DFT results

According to r²SCAN+rVV10, TlSn2IrS6 in C2/m has a density ρ of 5.32 g cm⁻³, a formation energy with respect to competing phases of -46 meV per atom and a cohesive energy of 4.11 eV/atom.
According to DFT (r2SCAN), SrRuO3 in I4/mmm has a total magnetic moment per atom of 0.40 μB/atom. In the lab, SrRuO3 (GdFeO3-type orthorhombic perovskite, Pnma) shows a saturation moment per atom of 0.32 μB (approximate).
According to hybrid DFT (HSE06), ScOBr in No. 59 has a calculated E_gap of 4.79 eV.
According to DFT (r2SCAN), Na4Si2As2O3 in No. 150 has a density ρ of 2.84 g cm⁻³, a formation energy with respect to competing phases of 3 meV per atom and a cohesive energy of 4.15 eV/atom.